Calculated properties

W diffusion along the coincidence interface of Ru(0001) with Ta-terminated WC-type TaN(0001), matched at 16:13 surface cells, rotated by 13.9°, TaN strained by 2.2% and 2.2% / r²SCAN (remark: this method missed its lab check; an idealized interface) / energy of substitutional W relative to the lowest-energy W configuration there: 0.00 eV